formula & case & theory & remark & thermodynamic transition level ε(+2/+1) relative to the valence band maximum of amorphous La2O3 [eV] \\
\hline
an O vacancy with added NH near the interface of amorphous La2O3 on amorphous SiO2 & 0.5 Å into the amorphous La2O3 from interface 1 & TASK & one site in one model; a metastable level in HSE06; the glass itself may hold the carrier; the passivant doesn't stay bonded at the defect; its depth differs with its charge; the same calculation in HSE06 missed its lab check & 0.89 \\